DFT results

- CsCu₃S₂ (P3̄m1): DFT (PBE) softest optical mode frequency at q = 0 (negative if unstable) 50.94 cm⁻¹, ε_∞ (isotropic average) 4.710, orientationally averaged refractive index in the long-wavelength limit 2.170